Q: What does r²SCAN give for AlHf2O3 (space group No. 65)?
A: The ρ_calc is 8.02 g cm⁻³, the cohesive energy (E_coh) is 7.05 eV/atom and the electronic DOS g(EF) is 0.086 per eV per atom.

Task: estimate the r2SCAN+U+rVV10 result for W2MoO7 (space group P2/c).
Answer: max. atomic moment 1.58 μ_B, spontaneous magnetization 0.00 T and energy of the lowest non-ferromagnetic order relative to the ferromagnetic state -107 meV per magnetic atom

Task: estimate the r²SCAN result for BaHgGe2O6 (space group No. 14).
Answer: ρ_calc 5.56 g cm⁻³, energy relative to the most stable decomposition products 81 meV per atom and cohesive energy (E_coh) 4.54 eV/atom

Task: estimate the PBEsol against the same mixture relaxed again result for Zr2Ir2SbAs (space group No. 115) (compare: mixture).
Answer: formation energy with respect to competing phases (PBEsol) 20 meV per atom